Computed values

Q: What does transition-state theory on optB88-vdW//r2SCAN+rVV10 (no better than guessing on published processes) give for the initial uptake of bis(ethylcyclopentadienyl)ruthenium after the inhibitor trimethoxy(propyl)silane (100 Pa; a full layer wherever it stays) on clean Ru(0001) compared with amorphous SiO2 with an OH density of 4.1 nm⁻² (10 Pa precursor partial pressure) (remark: r2SCAN+rVV10 missed its lab check on sticking probabilities; first steps on ideal surfaces, not a film's selectivity; one patch of a glass that a learned potential made; the slab has a lower form; this approach missed its lab check on selectivity; uptake on Ru(0001) is rough)?
A: The log10 of the Ru(0001)/SiO2 uptake rate ratio at 250 °C is 38.6 and the log10 of the Ru(0001)/SiO2 uptake rate ratio at 350 °C is 32.7.